At the RPBE//r2SCAN+rVV10 level, the reaction O-Ni(C5H5)* + N2H4 → O-Ni(NHNH2)* + CpH (co-reactant's ligand exchange; following O-H* + NiCp2 → O-Ni(C5H5)* + CpH; the grafted Ni is bonded to one O of the surface) on α-cristobalite SiO₂(101) with 4.9 single Si-OH groups per nm² (1.63 nm² slab cell) (remark: not checked against measurements) shows an adsorption energy prior to reaction, negative for binding of -0.37 eV, a net reaction energy including product desorption, from separated reactants to separated products of 0.73 eV, a ΔE_rxn from the separated reactants to the adsorbed products, prior to desorption of 1.25 eV and a desorption energy of the volatile product of -0.51 eV.